First-principles data

Li$_2$YScSe$_2$S$_2$(01$\bar{1}$5) in R$\bar{3}$m was studied in r2SCAN, where its surface energy γ equals 0.6 J m-2. GeS in P2$_1$/m (carriers: electrons) was studied in HSE06 with spin-orbit coupling where it matters, over all directions, where its m$_e$* equals 0.18 m_0. TlNdSe2 in R-3m was studied in r2SCAN+rVV10, where its volume per atom equals 30 Å^3/atom. AcCdPO in R$\bar{3}$m was studied in r2SCAN, where its volume per atom equals 22 Å^3/atom. Within r2SCAN with the coupling to phonons, ZrNbC$_2$ in P4/nmm (spin-orbit: if heavy) is found to have a linear specific heat coefficient γ$_{el}$ (r2SCAN, incl. any SOC correction) of 6.38 mJ/(mol K²). MgCo$_2$S$_4$ in Fd$\bar{3}$m was studied in r2SCAN, where its volume per atom equals 17 Å^3/atom. In2Ga3O6N in Pmma was studied in r2SCAN, where its net spin moment equals 0.0 μ_B/atom. inverse spinel NiCo$_2$O$_4$ in Imma was studied in r2SCAN, where its ρ$_{calc}$ equals 6.04 g cm⁻³, its E$_{compound}$ − E$_{competing}$ phases equals 12 meV/atom, its energy of cohesion equals 4.93 eV/atom and its density of states at the Fermi level equals 0.37 per eV per atom. When NiCo2O4 (spinel, Fd-3m) is measured, the density is 5.99 g/cm³ (powder, theoretical (X-ray) density). TiPt$_6$Sn in I4/mmm was studied in linear response in r2SCAN, where its electron-phonon coupling constant λ (r2SCAN) equals 0.16. Within r2SCAN, LiNiSi in Pnma is found to have a volume per atom of 13 Å^3/atom. Cs$_5$RbIn$_2$Bi$_2$As$_2$ in C2 was studied in r2SCAN+rVV10, where its ρ$_{calc}$ equals 4.96 g cm⁻³ and its energy of cohesion equals 2.34 eV/atom. The (11$\bar{2}$0) surface plane of rambergite (MnS) was studied in r2SCAN+rVV10, where its surface energy γ equals 0.7 J m-2. WP in P-6m2 was studied in r2SCAN, where its heat of formation equals -0.4 eV/atom. Ba3Pb2Si3O11 in P-6 was studied in r2SCAN, where its modulus of rigidity equals 26 GPa and its elastic modulus equals 65 GPa. Within HSE06, ZnGa2Te4 in I-42m is found to have a heat of formation of -0.5 eV/atom. Within HSE06, PtAsP in P2$_1$3 is found to have a theoretical smallest valence-to-conduction band separation at the same k-point of 1.82 eV.